Computed values

Q: What does r2SCAN+U give for PdMn₂Na₂O₆ (C2/m, No. 12)?
A: The magnetization M is 0.00 μ_B/atom.

Task: estimate the r2SCAN+rVV10 shifted to the HSE06 gap result for C₇H₆ClNO₃S (P2₁/c, No. 14).
Answer: long-wavelength index of refraction 1.84, clamped-ion dielectric permittivity ε(∞) 3.37, real refractive index (589 nm) 1.91, long-wavelength birefringence 0.256, birefringence at 589 nm 0.287 and reciprocal dispersive power 13